Simulation summary

* amorphous indium gallium zinc oxide with an atomic ratio of In:Ga:Zn = 1:1:2, In atom (bonded to 5 O; 3.33 Å from the defect) at interstitial H (charge -1; as a hydroxyl; nearest metals In at 2.5 Å, In at 2.6 Å, Zn at 2.6 Å, Zn at 2.8 Å and In at 2.9 Å): LAK on r2SCAN geometries (remark: such values missed their lab check, which had only other elements; a learned potential made the glass; metals trap two of the electrons, and in HSE06 such forms are almost never as stable as charge +1) indium-115 quadrupolar coupling C_Q -218 MHz
* gallium nitride, W at an interstitial site, charge +4, atom: Ga with 4 N at 1.84 to 2.14 Å, 1 W at 2.42 Å and 3 Ga at 2.59 to 2.70 Å, 2.4 Å from the defect: PBEsol ΔSCF on r2SCAN geometries (remark: such values missed their lab check, which had only other elements) Ga 2p core-electron binding energy shift (ΔCEBE) relative to the pristine lattice 1.92 eV
* Al/Sc-terminated Al₃Sc(111) with adsorbed AlBr₂Cl: optB88-vdW//rev-vdW-DF2 (remark: the same calculation in rev-vdW-DF2 missed its lab check on binding energies) harmonic Gibbs free energy of adsorption at 10 Pa and 200 °C -0.76 eV, harmonic Gibbs free energy of adsorption at 10 Pa and 300 °C -0.51 eV, harmonic Gibbs free energy of adsorption at 10 Pa and 400 °C -0.26 eV
* the reaction SiH2SiH2* → 2 SiH2* on Si-terminated NbSi2(10-12): RPBE//rev-vdW-DF2 (remark: not checked against measurements; an adsorbate has partly split) reaction energy E_rxn, non-interacting separate adsorbates -0.11 eV
* amorphous SiO₂/amorphous InGaZnO₄ heterostructure, In atom (bonded to 5 O at 2.01 to 2.15 Å; 4.8 Å into the amorphous InGaZnO4 from the interface) in a stack: PBEsol ΔSCF on HSE06 geometries (remark: atoms' shifts narrowly missed their lab check; one small model of the interface) core-level shift (CLS) of In 3d from its mean binding energy at interior sites of the amorphous InGaZnO₄ -0.09 eV, initial-state shift ΔEB of the In 3d level relative to its mean in the interior of the amorphous InGaZnO₄ -0.10 eV, electronic relaxation contribution to the In 3d BE shift from the average over interior indium atoms of the amorphous InGaZnO₄ 0.01 eV
* amorphous In-Ga-O with In:Ga = 1:1, In atom (bonded to 6 O; 3.86 Å from the defect) at an O vacancy (charge 0; the missing O was bonded to 1 In and 2 Ga; nearest metals Ga at 1.4 Å, Ga at 1.6 Å, In at 2.6 Å, In at 3.8 Å and In at 3.9 Å): HSE06 on r2SCAN geometries (remark: such values missed their lab check, which had only other elements; a learned potential made the glass) indium-115 quadrupolar coupling C_Q -187 MHz
* atomic O adsorbed on α-cristobalite SiO2(101) with 2.4 OSiMe3 and 2.4 OH per nm², 0.61 adsorbates per nm²: rev-vdW-DF2//r2SCAN+rVV10 (remark: not checked against measurements; distant slab atoms move, so it may depend on the cell's size; one of several forms of this termination; at best metastable, as a reacted form is lower in r2SCAN+rVV10; a bond of the surface opens) energy of adsorption, negative when adsorption is favorable -1.94 eV, binding energy relative to ½ O₂ (negative = more stable than ½ O₂) 1.14 eV
* GeH4 adsorbed on bare Si0.5Ge0.5(100), with buckled dimers (p(2×2)), coverage 0.82 per nm², intact: r2SCAN+rVV10 (remark: this method missed its lab check; one random arrangement of the alloy) energy of adsorption, negative when adsorption is favorable -0.49 eV
* gaseous CoF(NH2), name: amidofluorocobalt: binary-encounter-Bethe (BEB) theory on Hartree-Fock orbitals with an ωB97M-V threshold (remark: not checked against measurements; Hartree-Fock's electronic state may differ from DFT's) ⟨σ_ion v⟩ for Maxwellian electrons at kT_e = 2 eV 1.2e-16 m³/s, ⟨σ_ion v⟩ for Maxwellian electrons at kT_e = 3 eV 9.6e-16 m³/s, ⟨σ_ion v⟩ for Maxwellian electrons at kT_e = 5 eV 6.4e-15 m³/s, ⟨σ_ion v⟩ for Maxwellian electrons at kT_e = 10 eV 3.6e-14 m³/s
* dimolybdenum carbide (Pbcn), V(Mo) migration, self-diffusion, cell setting with a < c < b: RPBE on r2SCAN geometries (remark: not checked against measurements; activation energies built on it missed their lab check) barrier to migration parallel to the (010) plane 2.48 eV, upper bound on the 3D migration barrier 2.72 eV
* wurtzite-type Al₀.₆₇Sc₀.₃₃N with gallium substituted on 8.33% of the cation sites, fully relaxed, single Al₂₈Sc₁₆Ga₄N₄₈ SQS, single domain: PBEsol (remark: the same calculation in r2SCAN+rVV10 missed its lab check) piezoelectric charge constant d33 27.0 pm/V, piezoelectric charge constant d31 -9.7 pm/V, piezoelectric charge constant d15 -2.7 pm/V, clamped-film piezoelectric coefficient d33,f along c 13.62 pm/V
* adsorbed CH₃Br on Mo(111): rev-vdW-DF2 (remark: this method missed its lab check) Ead (negative = bound) -0.74 eV, ΔE_form with CH₄, HBr and H₂ gases as the energy reference 0.02 eV
* wurtzite AlN with Zn on 8.33% of the cation sites and Si on 8.33% of the cation sites, (0001) film at -3% biaxial strain, one quasi-random Al40Zn4Si4N48 cell: r2SCAN (remark: not checked against measurements) basal-plane static dielectric constant at fixed strain 7.71, static dielectric constant parallel to c at constant strain, ε∥^S 9.10
* monoclinic hafnium oxide, vanadium at an interstitial site, in the energetically most favorable arrangement on its migration route: r2SCAN (remark: a rival form or path lies close; the supercell may bias an open shell's anisotropy; not checked against measurements) lowest diagonal component of the elastic dipole tensor in its principal axes, for charge state +2 and a Fermi level at the valence band edge (positive if it swells the crystal) -4.6 eV, elastic dipole P_mid (intermediate eigenvalue, positive for outward expansion of the crystal), charge +2, EF = VBM 11.3 eV, P1 in the +2 charge state for EF = Ev (elastic dipole principal values ordered P1 ≥ P2 ≥ P3, positive for dilatation of the crystal) 19.0 eV
* the gas-phase reaction SnCl3(NHtBu) → SnCl3(NH2) + Me2C=CH2: CCSD(T)//PBE0-D3(BJ) (remark: not checked against measurements) ΔH‡ (298 K), one step 273.5 kJ mol⁻¹
* gas-phase dissociative electron attachment e⁻ + AlMe2(acac) → AlMe2⁻ + acac, acac: acetylacetonato: PBE0-D3(BJ)//ωB97X-D3(BJ) (remark: not checked against measurements) thermochemical threshold Eth(0 K) 4.96 eV
* m-ZrO₂(1̄11) hydroxylated with 4.5 bridging OH nm⁻², reaction C3H9Si* + H2 → C3H10Si + H* at a full inhibitor layer of (dimethylamino)trimethylsilane (bound by SiMe3(NMe2) + H* → SiC3H9* + C2H7N; 3.0 per nm²), 1.33 nm² supercell, gas pressure 10 Pa: transition-state theory on optB88-vdW//r2SCAN+rVV10 (remark: r2SCAN+rVV10 missed its lab check on layers' densities and losses; with estimated vibrations) lg(k/s⁻¹) for the reaction starting from the adsorbed state, 250 °C -12.2
* amorphous In-Ga-Zn oxide (In:Ga:Zn = 2:2:1), In atom (bonded to 5 O; to 6 O without the defect; 3.17 Å from the defect) at interstitial H (charge -1; as a hydroxyl; nearest metals Ga at 2.6 Å, In at 2.6 Å, Ga at 2.6 Å, In at 2.7 Å and Ga at 3.1 Å): r2SCAN (remark: not checked against measurements; a learned potential made the glass; it may ionize in a larger cell; metals trap two of the electrons, and in HSE06 such forms are almost never as stable as charge +1; without the cell's charged background, about 0.2 eV higher per unit of positive charge; with the core hole its sign may differ) In 1s XPS binding energy shift (initial-state approximation) referenced to the mean of all In sites in the defect-free film 0.39 eV, initial-state In 1s core-level binding energy shift relative to the same atom in the defect-free structure 0.44 eV
* N/Ti-terminated TiN(100) with adsorbed Ti(C₆H₆)₂: rev-vdW-DF2 (remark: this method missed its lab check) Ead (negative = bound) -0.93 eV, formation energy (reference species: Ti(s), CH₄(g), H₂(g)) 11.67 eV
* N_int inside the layer in free-standing MoSi₂N₄ monolayer: HSE06 (remark: the same atoms are lower as another defect; not checked against measurements) binding energy of the free neutral atom to the sheet (positive if bound) -1.27 eV
* C substituting for Si at the (131) twin boundary in C54 TiSi2, one solute atom per 0.73 nm², with a the shortest axis and c the longest: r2SCAN (remark: not checked against measurements) effect of solute on work of separation, per solute atom, Rice-Wang (positive = cohesion-enhancing, negative = embrittling), without solute rearrangement to other surface sites 0.33 eV, Δ(2γ_int), solute left at its as-cleaved site 0.07 J m⁻², energy to transfer the solute from a substitutional site in bulk TiSi₂ to the free-surface site where cleavage leaves it -1.19 eV
* Al at the (10-11)[1-210] symmetric tilt grain boundary in hcp Ru, substituting for Ru, 1.52 solute atoms per nm²: r2SCAN + Landauer transport (remark: this method missed its lab check on pure metals' clean boundaries; may not be converged) excess specific resistance relative to the clean boundary 0.183 fΩ m², specific resistance (resistance × area) 0.467 fΩ m², mean electron reflectance 43.1 %, Landauer conductance per unit cross-sectional area 0.9239 ×10¹⁵ S/m²
* the reaction SiH2F2* → SiHF2* + H* on Ir(211): RPBE//rev-vdW-DF2 (remark: not checked against measurements) reaction energy E_rxn, non-interacting separate adsorbates -1.72 eV
* CH3CH adsorbed on Si-terminated hexagonal MoSi2(10-11): rev-vdW-DF2 shortest interfacial C–Si bond, adsorbate C to surface Si 1.90 angstrom, C–H bond distance in the adsorbate 1.10 angstrom, carbon–carbon bond length in the adsorbate 1.52 angstrom